orthorhombic BaCuO₂ [No. 63] was studied in DFT (LDA), where its D(E) averaged from about 0.2 eV below to about 0.2 eV above EF equals 0.169 states/eV per atom.